Computed values

Q: What does r²SCAN give for interstitial N at the coincidence interface of Al3Sc(111) with N-terminated wurtzite AlN(000-1) (one impurity atom per 1.16 nm², near-coincidence match of 4:13 surface cells, in-plane rotation 13.9°, misfit accommodated by straining AlN 3.2% and 3.2%) (remark: not checked against measurements; an idealized interface, with no sites tried inside the AlN; the fracture surfaces are metastable; the conductor would break within itself first; includes a transfer of charge that parted faces wouldn't have)?
A: The E_seg^FS, interstitial solute from bulk Al3Sc to the AlN fracture surface (negative = bound) is 0.34 eV.